Q: What does PET-MAD-S 1.6 (machine-learned potential) give for tetragonal CaGa2SiN4 (space group I-42m, tetragonal)?
A: The G_Hill is 78.69 GPa, the modulus of elasticity (Hill average) is 202.8 GPa, the C11 is 309.3 GPa, the C12 is 112.2 GPa, the C13 is 141.8 GPa and the C33 is 147.5 GPa.

Task: estimate the LDA result for NbPtGa (space group F-43m).
Answer: B0 194 GPa

Task: estimate the r2SCAN result for CsGaS2-mC16 (space group C2/c, monoclinic) (remark: without LO-TO splitting).
Answer: maximum zone-center phonon frequency (no LO-TO splitting) 390 cm-1

Q: What does PBEsol give for BaPdLiGa (space group R3m)?
A: The lowest ω_opt(Γ) (< 0 if imaginary) is 45.57 cm-1.

Task: estimate the TASK result for pyrite-type GeN2 (space group Pa-3) (at 15 GPa).
Answer: calculated direct band gap 4.500 eV

Q: What does r²SCAN+rVV10 give for cubic NiRh3Al8 (space group Pm-3m, cubic)?
A: The electronic DOS in a window of about ±0.4 eV centered on the Fermi energy is 0.431 states/eV per atom.

Task: estimate the HSE06 result for tetragonal Ga2AlBAs4 (space group P-42m, tetragonal).
Answer: calculated direct band gap 1.694 eV

Q: What does PBEsol give for tetragonal Cd3TiRh4 (space group P4/mmm, tetragonal)?
A: The B0 is 177 GPa.